DFT results

Sc5CuSe2S6 [R3m] by mBJ -> calculated band gap 1.3 eV